Simulation summary

Compound; Space group; Case; Theory; Result
BeCdSe2; #31; -; WC; computed lowest direct bandgap 1.321 eV
Sn3Pt2S10; #12; free-standing 2D crystal, 1 layer thick; HISS; "computed lowest direct bandgap 2.939 eV; direction-averaged hole mass m_h (harmonic mean) 0.586 m₀"